When a neutral vacancy on the cobalt sublattice in MnCoCa₃O₆ [R3̄c, No. 167] (supercell size: 44 atoms) is calculated with HSE06, the calculated E_gap (HOMO-LUMO) is 1.077 eV, the net magnetic moment of the simulation cell (spin only) is 23 Bohr magnetons and the largest on-site spin moment is 3.021 Bohr magnetons.

When a substitutional tellurium impurity at the selenium site in Cd₂OSe [Pnma, No. 62] (Te doping level: 12.5%) is calculated with HSE06, the calculated E_gap (HOMO-LUMO) is 0.199 eV.

We ran mBEEF on Ga₈AsSb₇ [P2, No. 3] and found that its calculated E_gap (HOMO-LUMO) is 0.196 eV.

When a substitutional arsenic impurity at the tellurium site (site 2 of 4) in SnTl₂Te₅ [Fmmm, No. 69] (1 of 20 replaced) is calculated with HSE06, the calculated E_gap (HOMO-LUMO) is 0.000 eV.

We ran LDA on Sn₄Cd₄Pb₈AsTe₁₅ [Cm, No. 8] and found that its calculated E_gap (HOMO-LUMO) is 0.000 eV.

We ran MS0 on a substitutional gallium impurity at the lead site (6-fold site) in Pb₂STe [Pmc2₁, No. 26] (1 of 16 replaced) and found that its calculated E_gap (HOMO-LUMO) is 0.000 eV.

We ran PBEsol on a neutral Ga vacancy (site 4 of 4) in Ga4AlAsSb4 [Cm] (30-atom cell) and found that its calculated E_gap (HOMO-LUMO) is 0.000 eV.

When a neutral aluminum-on-antimony antisite (site 5 of 7) in Al₂Ga₃In₂Sb₇ [Imm2, No. 44] (supercell size: 28 atoms) is calculated with r²SCAN+D3(BJ)-ATM, the calculated E_gap (HOMO-LUMO) is 0.000 eV.

We ran HSE06 on Ga substituting for Sn (site 2 of 3) in Sn3Ge4Se2Te5 [Cm] (1 in 9) and found that its calculated E_gap (HOMO-LUMO) is 0.000 eV.

We ran r²SCAN0 on NiSc₇Br₁₂ [R3̄, No. 148] and found that its calculated E_gap (HOMO-LUMO) is 2.148 eV and its largest on-site spin moment is 0.715 Bohr magnetons.

When In₈P₂As₃Sb₃ [Cm, No. 8] is calculated with SG4, the calculated E_gap (HOMO-LUMO) is 0.000 eV.

When a neutral vacancy on the hafnium sublattice (next to 3 Se and 3 Te) in Hf₄Se₅Te₃ [Pm, No. 6] (supercell size: 24 atoms) is calculated with LDA, the calculated E_gap (HOMO-LUMO) is 0.000 eV.